DFT results

1. PtSnS2Se2 in Pm, no. 6, at 6 GPa: DFT-LDA volume per atom 18.6 A^3/atom
2. Ga5BAs6 in Pmm2, no. 25: GFN1-xTB (tight binding) volume per atom 22.0 A^3/atom
3. Ga2AlN3 in I-4m2, no. 119, -1.5% biaxial strain in the (110) plane: MS2 volume per atom 11.2 A^3/atom
4. Pb2BO3Br in P321, no. 150: PET-OMAD-S (machine-learned potential) volume per atom 20.4 A^3/atom
5. Au2AgZn in P4/mmm, no. 123, at 6 GPa: MS-B86bl volume per atom 15.6 A^3/atom
6. Pt3Si2 in R-3m, no. 166: MACE-MPA-0 (machine-learned potential) volume per atom 16.4 A^3/atom
7. RbSiH2 in C2, +2% biaxial strain in the (100) plane: r2SCAN+D3(BJ)-ATM volume per atom 24.0 A^3/atom
8. AuGeAs2 in C2/m, no. 12, at 10 GPa: HISS+SOC volume per atom 18.0 A^3/atom
9. Cu2HgPbSSe3 in Cm, no. 8: OFR2 volume per atom 24.3 A^3/atom
10. AgSnSb in F-43m, +0.75% uniaxial strain along [001]: r2SCAN+rVV10 volume per atom 25.9 A^3/atom
11. Sr2MgN6C6O6 in R-3, no. 148: r2SCAN meta-GGA volume per atom 10.6 A^3/atom
12. SnSTe in F-43m: PET-OMAD-S (machine-learned potential) volume per atom 27.5 A^3/atom
13. TaHfWMo in P4mm, no. 99: DFT-LDA volume per atom 16.7 A^3/atom
14. FrCsIn2S4 in C2, no. 5: PET-MAD-S 1.6 (machine-learned potential) volume per atom 35.6 A^3/atom
15. TaTiSi4 in F222, no. 22: MACE-MPA-0 (machine-learned potential) volume per atom 14.4 A^3/atom
16. Ga2AlSbAs2 in Cm, no. 8: r2SCAN meta-GGA volume per atom 24.7 A^3/atom